Simulation summary

Crystal & Space group & Case & Functional & Result \\
\hline
TiSnS$_{4}$ & Imma & - & SevenNet-0 (machine-learned potential) & lowest Γ-point phonon frequency excluding acoustic modes (imaginary reported as negative) 48.51 cm-1 \\
Hf$_{2}$TiCN$_{2}$(110) slab & I4/mmm & 8.9 Å thick film & PET-OMat-S (machine-learned potential) & specific surface energy 1.28 J m-2 \\
In$_{5}$Bi & R-3m & neutral vacant In site (VIn) (8-fold site), periodic cell with 24 atoms & GGA-PBE & mean outward relaxation of the nearest neighbours around the defect -0.304 Å; largest host-atom relaxation distance 0.475 Å \\
PtInGa(110) slab & F-43m & 11.1 Å thick film & PET-OMat-S (machine-learned potential) & specific surface energy 0.69 J m-2 \\